First-principles data

copper iron sulfide (space group P-1)
functional: DFT-r2SCAN
density: 4.17 g/cm3
cohesion energy: 4.09 eV/atom
lab value: CuFeS2 (chalcopyrite, I-42d): density 4.088 g/cm³

CaLiN (space group Pnma)
functional: DFT-r2SCAN
r2SCAN high-frequency relative permittivity: 5.27

H3ScTe3Y2 (space group P-62m), gap: G0W0, wavelength: 480, thickness: 500
functional: an independent-particle absorption spectrum (r2SCAN+rVV10, shifted to G0W0's gap)
theoretical absorption onset offset E_onset − E_g: 0.04 eV
index of refraction at 480 nm: 3.75
Δn(480 nm): 0.375

BaCo2O4 (space group C2/m)
functional: r2SCAN+U
density: 4.94 g/cm3